Calculated properties

[r2SCAN meta-GGA] InP (F-43m) with Ca on 6.25% of the In sites (1.2×10²¹ cm⁻³), periodic array of neutral dopants, at the undoped r2SCAN+rVV10 lattice, no spin-orbit coupling (remark: the same calculation in HSE06 missed its lab check): theoretical Eg(charged) − Eg(neutral) for the undoped host with as many holes in jellium = 0.024 eV, optical band gap widening (undoped host, same hole concentration, jellium background) = 0.541 eV, m*h,opt of the undoped host at matched carrier density with jellium compensation = 0.547 m_0, ħω_p (unscreened, undoped host with jellium background, equal hole density) = 1.76 eV
[DFT (PBEsol)] diffusive transport of boron along the Σ3[1-10](111) symmetric tilt GB in rhodium (fcc) (remark: the same calculation in r2SCAN missed its lab check): activation enthalpy of diffusion in the [1-10] direction, including any defect formation enthalpy = 1.81 eV, activation enthalpy of diffusion in the [11-2] direction, including any defect formation enthalpy = 1.81 eV, activation energy difference relative to bulk diffusion, along the easiest direction = -0.50 eV, Qgb − Qv + E_seg (minimum over directions, E_seg < 0 for segregation) = -0.50 eV
[HSE06 on r²SCAN geometries] amorphous In-Ga-Zn-O (In:Ga:Zn = 2:1:2), In atom (bonded to 5 O; 2.98 Å from the defect) at interstitial H (charge -1; as H on metal; nearest metals Zn at 1.6 Å, In at 2.1 Å, In at 2.6 Å, In at 3.0 Å and In at 3.4 Å) (remark: such values missed their lab check, which had only other elements; a learned potential made the glass; usually not the lowest form at this charge): ¹¹⁵In NQCC (C_Q) = 189 MHz
[r²SCAN on r²SCAN+rVV10 geometries] (2×1)-reconstructed Si(100) surface with one Si–OH and one Si–H per dimer, all Si–OH on the same side of the row, Ti atom (bonded to 4 I, and to O of the surface) of intact adsorbed TiI4, adsorbed at an areal density of 0.85/nm² (remark: the surface is metastable, as it has a lower form; less sure, as electrons probably drifted into a level that the hole pulls down): Bader charge of Ti with the core hole (hole charge included) = 1.37 e, core-hole-induced increase in the adsorbate's Bader electron count (overestimates CT) = 0.52
[r²SCAN+rVV10] a shorted capacitor of polar (Pca21) HfO2 (111) between Ru(0001) electrodes, 6 cation planes thick, hcp Ru strained to fit the film, abrupt single-domain model, polarization counted from cubic fluorite, with 1/2 O added for each outermost cation at its top interface, polarized toward the top interface (remark: not checked against measurements): change in conduction band offset at the top electrode relative to the stoichiometric interface = 0.46 eV
[LAK on r²SCAN geometries] amorphous oxide of In and Ga in the atomic ratio 1:5, Ga atom (with a share of the trapped electrons; neighbours O at 1.95, 2.04 and 2.15 Å; nearest metal Ga at 2.50 Å; 1.75 Å from the defect) at an O vacancy holding one H (charge -1; as H on metal; the missing O was bonded to 3 Ga; nearest metals Ga at 1.8 Å, Ga at 1.8 Å, Ga at 2.0 Å, Ga at 3.3 Å and Ga at 3.6 Å) (remark: such values missed their lab check; a learned potential made the glass; metals trap two of the electrons, and in HSE06 such forms are almost never as stable as charge +1): quadrupole interaction constant C_Q of the ⁷¹Ga nucleus = -27.0 MHz, asymmetry ηQ of the quadrupole coupling tensor = 0.49
[r²SCAN+rVV10] bare Ru(0001) surface, band of the symmetric Ru-Ti stretch of Ti bonded to two Cl and four Ru (mixed with the symmetric Ti-Cl stretch of Cl bonded to Ru and Ti; one mode per cell) at the reacting site before the step TiCl2* → TiCl* + Cl* (earlier: TiCl4 dissociates at its bond to Cl, then the fragment gives Cl to the face), cell area 1.0 nm² (remark: such values missed their lab check in r2SCAN+rVV10): ω_harm = 317 cm-1
[transition-state theory on HSE06-D3(BJ)//r²SCAN+rVV10] GaAs(110) clean surface, reaction GeH4(g) → GeH3* + H* (dissociative adsorption; GeH3 goes to the Ga atom and H to the As atom) at two bonded surface atoms (bare Ga and bare As), 1.35 nm² surface cell (remark: r2SCAN+rVV10 missed its lab check on barriers): log₁₀ of the rate of crossing the barrier from the gas, per free site, in s⁻¹, at p = 1 Torr and T = 400 °C = -1.9, log₁₀ of the rate of crossing the barrier from the gas, per free site, in s⁻¹, at p = 1 Torr and T = 550 °C = -0.9, log₁₀ of the rate of crossing the barrier from the gas, per free site, in s⁻¹, at p = 1 Torr and T = 700 °C = -0.1, log₁₀ of the first-order rate constant for reaction from the adsorbed state, in s⁻¹, at 400 °C = 4.1, log₁₀ of the first-order rate constant for reaction from the adsorbed state, in s⁻¹, at 550 °C = 5.7, log₁₀ of the first-order rate constant for reaction from the adsorbed state, in s⁻¹, at 700 °C = 6.8
[detailed balance with unit sticking on r²SCAN+rVV10//rev-vdW-DF2] PtF2 on Pt(111) (remark: the same calculation in rev-vdW-DF2 missed its lab check on binding energies): log10 of the thermal desorption rate constant k_des in s⁻¹ at 200 °C = -16.2, log10 of the thermal desorption rate constant k_des in s⁻¹ at 300 °C = -10.6, log10 of the thermal desorption rate constant k_des in s⁻¹ at 400 °C = -6.6
[DD-PBE0 on HSE06 geometries] theta-aluminium oxide in C2/m, Mg-on-Al substitution next to a Si-on-Al substitution, charge -1, spin 1/2, on the Al site with 4 O at a mean 1.77 Å and the Al site with 6 O at a mean 1.93 Å, about C1 symmetry, nucleus: Si with 4 O at 1.68 to 1.77 Å, part of the defect and with the most spin (remark: this charge is never the stable one): ∫(ρ↑ − ρ↓) dV over the atom's Voronoi cell = 0.383 electrons
[r²SCAN+rVV10] InMe3 adsorbed on fluorinated hexagonal La2O3(0001), with 15.0 F per nm², molecularly adsorbed at 0.83 per nm² (remark: one of several forms of this termination; the surface is metastable, as it has a lower form): surface deformation energy = 0.10 eV, E_def(adsorbate) = 0.06 eV, E_int between the deformed adsorbate and surface = -1.26 eV, change in nonlocal dispersion energy on adsorption = -0.34 eV
[ωB97M-V//ωB97X-D3(BJ)] gas-phase dissociation YPhCl2⁺ (rearranged) → YPhCl + Cl⁺ (remark: not checked against measurements): 0 K dissociation energy = 10.62 eV
[DD-RSH-CAM] LiNbO3-type lithium metatantalate, Fe interstitial (remark: a lower state may be missing; less sure for a partly filled d or f shell; the guest may have taken a host atom's site; this method missed its lab check): ε(5+/3+) − Ev = 1.04 eV, Ec − ε(5+/3+) = 5.51 eV, ε(3+/2+) − Ev = 4.24 eV, Ec − ε(3+/2+) = 2.30 eV, ε(2+/+) − Ev = 5.96 eV, Ec − ε(2+/+) = 0.58 eV
[harmonic transition-state theory on optB88-vdW//rev-vdW-DF2] MoSi2(110) surface step MoO2Br2(a) → MoO2Br(a) + Br(a) (tetragonal phase, Mo/Si-terminated) (remark: the same calculation in rev-vdW-DF2 missed its lab check on barriers; it probably has a faster way to split): base-10 logarithm of the forward reaction rate constant in s⁻¹ at 200 °C = 10.9, base-10 logarithm of the forward reaction rate constant in s⁻¹ at 300 °C = 11.3, base-10 logarithm of the forward reaction rate constant in s⁻¹ at 400 °C = 11.5, common logarithm of the rate constant of the back reaction in s⁻¹ per site, at 300 °C and unit coverages = 10.6, log10 of the reaction probability per gas-surface collision at 300 °C = 0.0
[r²SCAN-D4//ωB97X-D3(BJ)] gas-phase reaction between SiCl4 and GeH3 yielding SiCl3 and GeH3Cl by abstraction: reaction enthalpy ΔHr (298 K) = 42.2 kJ mol⁻¹
[r2SCAN meta-GGA] Na on W's site in amorphous W50Si20N30, mean over sites (remark: not checked against measurements; a learned potential made the glass): substitutional energy with respect to bulk sodium and bulk tungsten = 1.39 eV
[LAK on r²SCAN geometries] Ga2O3 in the amorphous phase, O atom (bonded to 3 Ga; 3.33 Å from the defect) at an O vacancy (charge +2; the missing O was bonded to 3 Ga; nearest metals Ga at 1.6 Å, Ga at 2.5 Å, Ga at 2.7 Å, Ga at 3.2 Å and Ga at 3.3 Å) (remark: such values missed their lab check; a learned potential made the glass): C_Q (e²qQ/h) of ¹⁷O = 5.35 MHz
[r²SCAN+rVV10] SiH3(NiPr2) adsorbed on chlorinated monoclinic HfO2(-111), with 2.3 terminal Cl and 6.9 bridging Cl per nm², coverage 0.76 per nm², intact: total Bader charge summed over the adsorbate atoms, net of nuclear charge = 0.00 e, vacuum level shift upon adsorption = 0.29 eV
[PBEsol ΔSCF on r²SCAN+rVV10 geometries] pristine Cu(100), N atom (in C6H18N3Sn; bonded to 2 C and Sn; one of 2 alike) of reacted Sn(NMe2)4 (split into C6H18N3Sn (on Cu) and C2H6N (on Cu)), adsorbed at an areal density of 0.99/nm² (remark: its lab check passed, but had no case like this; other products may be lower): EB(N 1s) (EF = 0, calibrated to one experimental line) = 397.71 eV
[HSE06 ΔSCF on r²SCAN geometries] amorphous oxide of Ga and Zn in the atomic ratio 1:2, Ga atom (with a share of the trapped electrons; neighbours O at 1.87, 1.91 and 1.98 Å; nearest metal Zn at 2.37 Å; 2.91 Å from the defect) at interstitial H (charge -1; as a hydroxyl; nearest metals Zn at 2.3 Å, Zn at 2.4 Å, Zn at 2.4 Å, Zn at 2.7 Å and Ga at 2.9 Å) (remark: not checked against measurements; a learned potential made the glass; it may ionize in a larger cell; metals trap two of the electrons, and in HSE06 such forms are almost never as stable as charge +1; includes a lasting rearrangement of the glass; without the cell's charged background, about 0.2 eV higher per unit of positive charge): gallium 2p core-level binding energy minus its mean value in the film without defects = -0.95 eV
[HSE06 on r²SCAN geometries] amorphous In-Ga-Zn-O (In:Ga:Zn = 5:1:3), Zn atom (bonded to 3 O; to 4 O without the defect; 1.73 Å from the defect) at an O vacancy (charge 0; the missing O was bonded to 2 In and 2 Zn; nearest metals Zn at 1.6 Å, Zn at 1.7 Å, In at 2.0 Å, In at 2.3 Å and Ga at 3.3 Å) (remark: such values missed their lab check; a learned potential made the glass; the structure isn't a minimum in HSE06; the sign means little, as η is near 1): ⁶⁷Zn NQCC (C_Q) = -12.8 MHz
[HISS] c-indium sesquioxide, Mg-on-In substitution next to a vacant In site, at In sites with 6 O neighbors (average 2.18 Å) and 6 O neighbors (average 2.19 Å), spin moment 3 μB in the +1 charge state and 2 μB in the 0 charge state (remark: the same atoms are lower as another defect; such values missed their lab check): vertical emission energy for radiative electron capture at charge state +1 = 1.05 eV, vertical electron photoionization energy of the defect in charge state 0 = 3.48 eV
[r²SCAN with half a core hole] amorphous oxide of In and Zn in the atomic ratio 2:1, O atom (neighbours Zn at 1.97 Å (which has 4 O), In at 2.15 Å (4 O), In at 2.22 Å (6 O), In at 2.34 Å (6 O); 2.69 Å from the defect) at an O vacancy (charge +2; the missing O was bonded to 3 In; nearest metals In at 2.0 Å, In at 2.5 Å, In at 3.4 Å, In at 3.5 Å and In at 3.7 Å), smeared by 1 eV, energy axis anchored to the peak position measured for ZnO (remark: such values missed their lab check; a learned potential made the glass): photon energy at which the O K-edge absorption cross section first reaches 0.25 Mb = 530.71 eV, O K-edge XAS centroid (528–548 eV) = 538.10 eV, O K-edge NEXAFS peak position (1st of 2) = 534.7 eV, O K-edge absorption peak energy (2nd of 2 peaks) = 539.5 eV
[RPBE on rescaled r²SCAN geometries] TiSi2 (titanium disilicide) in Cmcm, He_{i} migration (remark: not checked against measurements; reaching this path from the most stable site may cost more): Em (3D diffusion, without ZPE) = 1.58 eV, 3D diffusion barrier with r2SCAN zero-point correction = 1.52 eV
[RPBE//rev-vdW-DF2] SiH3CH3(ads) → CH3(ads) + SiH3(ads) on Si-terminated WSi2(112) (tetragonal phase) precovered with 16.9×10¹⁴ F atoms/cm², surface cell area 1.24 nm² (remark: the layer has a lower arrangement that the search missed; the barrier may be too high, as the path starts above the reactants' lowest state; the surface itself rearranges; counts from the reactant's rearranged layer; the top may be too high, as its layer is in a higher form than the reactant's; may include a further rebuilding of the surface; only an estimate, as no saddle converged; it binds differently on the clean surface): ΔΔE_TS (covered − clean, each vs. gas phase) = 5.39 eV
[one-shot HSE06 on r²SCAN+rVV10 orbitals and geometries] anatase TiO2 (101) (bulk I41/amd, free-standing slab, 6 cation layers), 2×1 lateral cell (39 Å²), no adsorbates, 1 substitutional Ge at Ti sites, dopants in the subsurface cation layer (remark: not checked against measurements): solution energy (taking up rutile GeO2 and giving off rutile TiO2) = 0.362 eV per Ge
[PBE0-D3(BJ)/SMD//B3LYP-D4 with no outer waters] aqueous conversion of [TeO2(C2H3O2)(OH)3]²⁻ (octahedral, singlet, ligand bound by 1 carboxyl O) to [TeO3(C2H3O2)(OH)]²⁻ (trigonal bipyramidal, singlet, ligand bound by 1 carboxyl O), balanced by liquid water; ligand, in any protonation state: acetate (remark: not checked against measurements): ΔG° at 25 °C = 8.0 kJ mol⁻¹
[HSE06 on r²SCAN geometries] amorphous In-Ga-Zn oxide (In:Ga:Zn = 3:2:1), Ga atom (bonded to 5 O at 1.84 to 2.00 Å), defect-free, quenched sample 6 (remark: such values missed their lab check; a learned potential made the glass): quadrupole interaction constant C_Q of the ⁷¹Ga nucleus = -16.2 MHz
[r2SCAN meta-GGA] cubic scandium(III) oxide, vacant O site, spin-polarized, total moment 0 μB at charge state 0 and 1 μB at charge state -1 (remark: one charge would lose its carrier to a band; such barriers missed their lab check, and real ones can be far lower): Eb,n (classical, CC diagram, q = 0 before capture) = 0.21 eV
[rev-vdW-DF2] Mo(C6H6)2(g) + 10 O3(g) → Mo(s) + 12 CO2(g) + 6 H2O(g) (remark: this method missed its lab check, putting depositions too far uphill): electronic energy of reaction = -76.28 eV, reaction Gibbs energy at 200 °C with all gaseous species at partial pressures of 1 bar = -80.56 eV, reaction Gibbs energy at 300 °C with all gaseous species at partial pressures of 1 bar = -81.55 eV, reaction Gibbs energy at 400 °C with all gaseous species at partial pressures of 1 bar = -82.54 eV
[HSE06 hybrid DFT] defect complex V_O + 2 H near the heterointerface of an amorphous HfO2 film on amorphous SiO2, 0.8 angstroms inside the SiO2 (amorphous) from interface 1 (remark: one site in one model; not checked against measurements): passivation reaction energy at the midgap Fermi level of amorphous HfO2, chemical potential set by H2 molecules (negative if exothermic) = 0.03 eV
[PBE0-D3(BJ) on r²SCAN+rVV10 geometries] La2Si2O7 glass, reaction Si-O + NH3 → Si-NH2 + H-O of one molecule with one Si-O bond, for cleavage of one 1.64 Å bond chosen for its low final-state energy, with attack on Si bound to 4 O and the leaving O bridging 1 Si and 2 La at 86° and 165° to the cleaved bond (remark: barely checked against measurements; a learned potential made the glass; other bonds change too; probably about 0.2 eV too low, to judge by coupled cluster on molecules; the search is unsure in glasses with a metal; includes the molecule's move from another atom, where it may react more easily): ΔE‡ relative to the molecule's lowest minimum beside the bond = 2.88 eV